Si0.1875Ge0.8125/Si0.3125Ge0.6875 on Ge0.9375Sn0.0625(001) was studied in HSE06+SOC, where its electron barrier from the first layer into the second equals -0.139 eV, its hole barrier from the first layer into the second equals 0.064 eV, its calculated first layer's gap equals 0.667 eV and its calculated second layer's gap equals 0.593 eV.

Within r2SCAN+rVV10, R-3m Bi2Te3(0001) on P63/mmc InSe(0001) is found to have a work of separation of 0.20 J/m², a shortest distance across of 3.61 Å and an interface dipole of -0.01 eV.